DFT results

h-BN monolayer, free-standing, with a 21.8° tilt grain boundary of 5- and 7-membered rings with like-atom N-N bonds, and one Mo atom was studied in HSE06+rVV10 on r²SCAN+rVV10 geometries (remark: the same calculation in r2SCAN+rVV10 missed its lab check), where its binding energy (at its deepest site, against the free atom, positive if bound) equals 1.55 eV and its energy relative to an adatom on the pristine sheet (at its deepest site) equals -1.32 eV.
Within RPBE on r²SCAN+rVV10 geometries, one Ni atom on free-standing pristine monolayer 1T-TiS2 (remark: the same calculation in r2SCAN+rVV10 missed its lab check) is found to have a binding energy (at its deepest site, against the free atom, positive if bound) of 4.00 eV and an energy relative to the free atom (at the transition state for passing through) of -1.95 eV.